formula; space group; method; me*[100] [m0]; electron effective mass along the b axis [m0]; conduction-band effective mass normal to the (001) plane [m0]
Ce2InK3S6; #12; r2SCAN+rVV10; 0.63; 0.65; 16